Zn<sub>0.9</sub>Al<sub>0.1</sub>O<sub>1.05</sub>/4H-SiC stack by r²SCAN with hybrid band edges (remark: a learned potential made the glass) → hole barrier 1.939 eV
CaF<sub>2</sub>(110)/ilmenite-type CaSnO<sub>3</sub>(01-12) heterointerface by r²SCAN+rVV10 with HSE06 band edges → valence offset (film less substrate) -2.52 eV, conduction offset (film less substrate) 2.17 eV
Fm-3m Mg2Ge(111) on R-3m Th3N4(0001) by r²SCAN+rVV10 → work of separation 1.03 J/m², shortest distance across 2.13 Å, interface dipole 0.01 eV
P42/n Zr3Si(100) on Pnma Sb2S3(100) by r²SCAN+rVV10 → shortest distance across 2.46 Å, interface dipole -1.18 eV
Nb<sub>3</sub>Si<sub>2</sub>(100) on PdS<sub>2</sub>(001) by r²SCAN+rVV10 → shortest distance across 2.10 Å, interface dipole -1.51 eV
Zn(0001) on KTaO3(110) (cubic perovskite structure) by r²SCAN+rVV10 (remark: this method failed a lab check: a work of adhesion's change between two substrates) → work of separation 0.55 J/m², work of adhesion (at most twice the metal's surface energy) 0.55 J/m², contact angle 93 degrees
CdRu on Al<sub>2</sub>O<sub>3</sub> by r2SCAN (remark: a learned potential made the glass; this method failed a lab check: effective work function on HfO₂) → effective work function 3.897 eV
Pm-3m NdHg(100) on I-42m Cu2ZnSiTe4(001) by r²SCAN+rVV10 → shortest distance across 2.85 Å, interface dipole -1.66 eV
Zr<sub>0.9</sub>La<sub>0.1</sub>O<sub>1.95</sub>/4H-SiC stack by r2SCAN (remark: a learned potential made the glass) → insulator density 5.356 g/cm³, insulator's optical permittivity 4.471
Hf<sub>0.3</sub>Si<sub>0.7</sub>O<sub>2</sub>/SiGe stack by r²SCAN with hybrid band edges (remark: a learned potential made the glass; this method failed its lab check) → electron barrier 2.915 eV, hole barrier 4.651 eV
PtSe<sub>2</sub>(0001) on hexagonal Si<sub>3</sub>N<sub>4</sub>(0001) by r²SCAN+rVV10 → shortest distance across 2.50 Å, interface dipole -1.09 eV
CaS(100)/La<sub>2</sub>SiO<sub>5</sub>(10-1) heterointerface by r²SCAN+rVV10 with HSE06 band edges → valence offset (film less substrate) 1.75 eV, conduction offset (film less substrate) -1.09 eV
Cu<sub>2</sub>HgSiTe<sub>4</sub>(001) on NaYS<sub>2</sub>(10-14) by r²SCAN+rVV10 → work of separation 0.48 J/m², shortest distance across 2.23 Å, interface dipole 0.65 eV
P6/mmm LaGa2(0001) on P-3m1 HfS2(0001) by r²SCAN+rVV10 with HSE06 band edges (remark: this method failed a lab check: a barrier's change between two metals on one substrate) → electron barrier 0.23 eV, hole barrier 1.61 eV
Al(001)/sinoite-type Si<sub>2</sub>N<sub>2</sub>O(110) by r²SCAN+rVV10 (remark: this method failed its lab check) → work of separation 1.58 J/m², work of adhesion (at most twice the metal's surface energy) 1.58 J/m², contact angle 71 degrees
I23 Bi12GeO20(100) on Fm-3m Rb2PbCl6(100) by r²SCAN+rVV10 with HSE06 band edges → valence offset (film less substrate) 1.04 eV